DFT results

Al₅GaN₅Sb [No. 146]; DFT-LDA; cell volume per atom: 12.5 Å^3/atom
LaTiPt2Ga [I-4m2]; PET-MAD-S 1.6 (machine-learned potential); cell volume per atom: 19.9 Å^3/atom
AuRh3 [P-6m2]; PET-OMat-S (machine-learned potential); cell volume per atom: 15.1 Å^3/atom
Rb2K2CdSb2 [R-3m]; r2SCAN meta-GGA; cell volume per atom: 47.3 Å^3/atom
VTi₃C₃N [No. 160]; PET-OMat-S (machine-learned potential); cell volume per atom: 9.7 Å^3/atom
Hf2SnPtS8 [P3m1]; rVV10; cell volume per atom: 22.1 Å^3/atom
AgPt [No. 187]; PET-OMAD-S (machine-learned potential); cell volume per atom: 15.7 Å^3/atom
Cd₂Rb₂OSe₂ [No. 12]; SevenNet-l3i5 (machine-learned potential); cell volume per atom: 28.8 Å^3/atom